Simulation summary

[MACE-MPA-0 (machine-learned potential)] ZrZn₄Sb₂As₂ (P4/mmm): lowest optical-branch frequency at the BZ center (negative for an imaginary mode) = 21.05 cm-1
[SevenNet-l3i5+D3(BJ) (machine-learned potential)] Cd2SSe (R3m), -3% biaxial strain in the (0001) plane, other dimensions held: lowest optical-branch frequency at the BZ center (negative for an imaginary mode) = 15.73 cm-1
[DFT-PBEsol] TaScBa₂O₆ (P4/mmm), uniaxial strain ε = +1% along [100]: lowest optical-branch frequency at the BZ center (negative for an imaginary mode) = -115.5 cm-1
[PBE+D3(BJ)] Ga₂SeS (R3m): lowest optical-branch frequency at the BZ center (negative for an imaginary mode) = 62.18 cm-1
[r²SCAN+rVV10] half-Heusler CoTiAs, at p = 2.5 GPa: lowest optical-branch frequency at the BZ center (negative for an imaginary mode) = 264.5 cm-1
[SevenNet-0 (machine-learned potential)] TaInO₄ (P4̄m2): lowest optical-branch frequency at the BZ center (negative for an imaginary mode) = -78.95 cm-1
[DFT-PBE] InBSb₂ (P4̄m2): lowest optical-branch frequency at the BZ center (negative for an imaginary mode) = 52.36 cm-1
[SevenNet-0 (machine-learned potential)] Zn2GaAl3O8 (Cm): lowest optical-branch frequency at the BZ center (negative for an imaginary mode) = 107.1 cm-1
[DFT-PBEsol] SnSi3 (Fmm2), -1.5% biaxial strain in the (010) plane: lowest optical-branch frequency at the BZ center (negative for an imaginary mode) = 83.41 cm-1
[GFN1-xTB (tight binding)] beta-CuI (P6₃mc): lowest optical-branch frequency at the BZ center (negative for an imaginary mode) = 44.48 cm-1
[DFT-r2SCAN] Nb₂CGe (P6₃/mmc), with the lattice vectors of Nb₂CSn: lowest optical-branch frequency at the BZ center (negative for an imaginary mode) = 61.91 cm-1
[PET-OMAD-S (machine-learned potential)] HfWN2 (C2/m): lowest optical-branch frequency at the BZ center (negative for an imaginary mode) = 97.39 cm-1
[DFT-PBEsol] LiC (Immm), +1% biaxial strain in the (010) plane: lowest optical-branch frequency at the BZ center (negative for an imaginary mode) = 278.4 cm-1, direction-averaged optical dielectric constant = 3.387, static refractive index n(0) averaged over directions = 1.841
[PET-MAD-S 1.6 (machine-learned potential)] SnSiGe₂ (Pmm2), at p = 2 GPa: lowest optical-branch frequency at the BZ center (negative for an imaginary mode) = 72.28 cm-1
[MACE-MPA-0 (machine-learned potential)] Mn₆SiGeC₂ (P4/mmm): lowest optical-branch frequency at the BZ center (negative for an imaginary mode) = 59.09 cm-1
[PET-OMat-S (machine-learned potential)] In₂Au (Fm3̄m): lowest optical-branch frequency at the BZ center (negative for an imaginary mode) = 108.3 cm-1
[SevenNet-0+D3(BJ) (machine-learned potential)] HfZrGeTiO8 (I-4): lowest optical-branch frequency at the BZ center (negative for an imaginary mode) = 122.6 cm-1
[DFT-PBE] MgZnO2 (R3m), +2% biaxial strain in the (0001) plane: lowest optical-branch frequency at the BZ center (negative for an imaginary mode) = 125.8 cm-1, direction-averaged optical dielectric constant = 3.905
[PBEsol+D3] wurtzite AlN, uniaxial strain ε = +0.8% along [0001]: lowest optical-branch frequency at the BZ center (negative for an imaginary mode) = 234.1 cm-1
[DFT-r2SCAN] AlTh (Cmcm), +3.6% strain along [100], no Poisson relaxation: lowest optical-branch frequency at the BZ center (negative for an imaginary mode) = 79.59 cm-1
[DFT-PBEsol] wurtzite LiBr: lowest optical-branch frequency at the BZ center (negative for an imaginary mode) = 42.77 cm-1, direction-averaged optical dielectric constant = 2.845, static refractive index n(0) averaged over directions = 1.687, Δn (ne − no) = 0.013; vs experimental value: LiBr (Fm-3m): electronic permittivity = 3.2 (table mostly at 300 K); LiBr (NaCl type, Fm-3m): refractive index = 1.784 (at 589 nm, 291 K)
[GFN1-xTB (tight binding)] anatase TiO₂, ε_biax = +3% in the (001) plane, all other strains zero: lowest optical-branch frequency at the BZ center (negative for an imaginary mode) = -166.7 cm-1
[BKS (force field)] orthorhombic tridymite (SiO₂) (C222₁), ε_biax = +2% in the (001) plane, all other strains zero: lowest optical-branch frequency at the BZ center (negative for an imaginary mode) = 30.92 cm-1
[PET-OMat-S (machine-learned potential)] Ni₂LaSrS₆ (Fm3̄m): lowest optical-branch frequency at the BZ center (negative for an imaginary mode) = -126.7 cm-1
[DFT-PBE] Ba2TiSnO6 (Pmm2): lowest optical-branch frequency at the BZ center (negative for an imaginary mode) = -223.6 cm-1, direction-averaged optical dielectric constant = 5.190, static refractive index n(0) averaged over directions = 2.278
[MACE-MPA-0 (machine-learned potential)] Ga₂Li₂SiGe₃O₁₂ (P1): lowest optical-branch frequency at the BZ center (negative for an imaginary mode) = 68.59 cm-1
[DFT-PBEsol] CoMgO₂ (R3̄m): lowest optical-branch frequency at the BZ center (negative for an imaginary mode) = 224.0 cm-1
[PET-OMAD-S (machine-learned potential)] In2Al3NAs4 (R3m): lowest optical-branch frequency at the BZ center (negative for an imaginary mode) = -39.84 cm-1
[PET-OMat-S (machine-learned potential)] MoRu₂Nb (P4mm): lowest optical-branch frequency at the BZ center (negative for an imaginary mode) = 105.6 cm-1
[DFT-PBE] Ti3PtS8 (R-3m): lowest optical-branch frequency at the BZ center (negative for an imaginary mode) = -166.3 cm-1
[DFT-r2SCAN] anatase HfO₂, -1% equibiaxial strain in (001): lowest optical-branch frequency at the BZ center (negative for an imaginary mode) = 122.1 cm-1
[DFT-PBEsol] In₃PSb₂ (Imm2): lowest optical-branch frequency at the BZ center (negative for an imaginary mode) = 34.52 cm-1